{"formula": "1T-vanadium(IV) selenide", "sg": "P-3m1, #164", "xc": "LAK", "magnetic moment per atom [μ_B/atom]": 0.4}
{"formula": "cerium hexaboride (CeB₆)", "sg": "Pm-3m, #221", "xc": "B3LYP", "remark": "in its own antiferromagnetic order", "magnetic moment per atom [μ_B/atom]": 0.0}